Within DFT-LDA, Sc3AlN2 (P63/mmc) is found to have a density of states within about 0.4 eV of the Fermi level of 0.396 states/eV per atom.
CaMg8Cu4 (C2/m) was studied in r2SCAN meta-GGA, where its density of states within about 0.4 eV of the Fermi level equals 0.411 states/eV per atom.
Within HISS, Ag substituting for Zr in ZrS (P4/nmm) (1 in 16) is found to have a density of states within about 0.4 eV of the Fermi level of 0.418 states/eV per atom.
Within r2SCAN+D3(BJ)-ATM, yttrium incorporated on the barium sublattice in Ba2Pt4Ga3Sb (C222) (sublattice concentration 1/6) is found to have a density of states within about 0.4 eV of the Fermi level of 0.387 states/eV per atom.
A neutral Pd vacancy (site 1 of 3) in Fe4PtPd3 (Cmmm) (32-atom cell) was studied in BEEF-vdW, where its density of states within about 0.4 eV of the Fermi level equals 0.817 states/eV per atom, its spin polarisation near the Fermi level equals -64.51 %, its net spin moment of the cell equals 52.47 μB and its largest spin moment on one atom equals 2.985 μB.
Within DFT (PBEsol), germanium incorporated on the silicon sublattice (site 7 of 8) in RuCoNi6Si8 (Pm) (sublattice concentration 1/16) is found to have a density of states within about 0.4 eV of the Fermi level of 0.296 states/eV per atom.
A neutral missing lanthanum atom in La2AgSi3 (P-6m2) (calculated in a cell of 24 atoms) was studied in vdW-DF-cx, where its density of states within about 0.4 eV of the Fermi level equals 0.603 states/eV per atom.
Within DFT (PBEsol), a neutral missing oxygen atom in K2TiRuO6 (Fm-3m) (calculated in a cell of 40 atoms) is found to have a density of states within about 0.4 eV of the Fermi level of 0.447 states/eV per atom.
Ti2RuAu (P4/mmm) was studied in HISS, where its density of states within about 0.4 eV of the Fermi level equals 0.638 states/eV per atom.
Within HSE06 hybrid DFT, a neutral missing nitrogen atom in Sr2RuGaN (P4/mmm) (calculated in a cell of 30 atoms) is found to have a density of states within about 0.4 eV of the Fermi level of 0.483 states/eV per atom.
Aluminum incorporated on the indium sublattice in In3Se4 (P-43m) (x_Al = 4.17%) was studied in mBEEF, where its density of states within about 0.4 eV of the Fermi level equals 0.375 states/eV per atom.
Within r2SCAN+D3(BJ), arsenic incorporated on the tellurium sublattice (site 2 of 2) in zirconium ditelluride (ZrTe2) (P63mc) (sublattice concentration 1/16) (remark: doubtful: the average over energy may be far from the value at the Fermi level itself, and can even change the other way) is found to have a density of states within about 0.4 eV of the Fermi level of 0.237 states/eV per atom.
Phosphorus incorporated on the tellurium sublattice (site 1 of 4) in Sn5Te7 (P-3m1) (sublattice concentration 1/21) was studied in MS1, where its density of states within about 0.4 eV of the Fermi level equals 0.455 states/eV per atom.
Within HSE06 hybrid DFT, a neutral scandium-on-cobalt antisite defect in Sc2CoGa (P4/mmm) (calculated in a cell of 32 atoms) is found to have a density of states within about 0.4 eV of the Fermi level of 0.394 states/eV per atom, a spin polarisation near the Fermi level of 14.64 %, a net spin moment of the cell of 6.807 μB and a largest spin moment on one atom of 1.796 μB.
Within HSE03, Hf6ZrN7 (C2/m) is found to have a density of states within about 0.4 eV of the Fermi level of 0.279 states/eV per atom.
Within HSE03+SOC, PdPtAuZn (I4/mmm) is found to have a density of states within about 0.4 eV of the Fermi level of 0.272 states/eV per atom.